DFT results

crystal & system & functional & density of states within about 0.4 eV of the Fermi energy [states/eV per atom] \\
\hline
C15 Cr$_2$Nb & substitutional Sn on the Nb site, 1 in 8 & TPSS & 0.954 \\